Simulation summary

compound & space group & functional & result \\
\hline
La$_{3}$Pt$_{4}$Zn$_{4}$ & Immm, no. 71 & r²SCAN & La 5d projected DOS at the Fermi level (states/eV per La atom) 0.78; La 4f projected DOS at the Fermi level (states/eV per La atom) 0.10; Pt 5d projected DOS at the Fermi level (states/eV per Pt atom) 0.14; Zn 3d projected DOS at the Fermi level (states/eV per Zn atom) 0.008 \\
ScZr2AlC & P4/mmm & r²SCAN & Sc 3d projected DOS at the Fermi level (states/eV per Sc atom) 0.49; Zr 4d projected DOS at the Fermi level (states/eV per Zr atom) 0.72; Al 3p projected DOS at the Fermi level (states/eV per Al atom) 0.022; C 2p projected DOS at the Fermi level (states/eV per C atom) 0.054 \\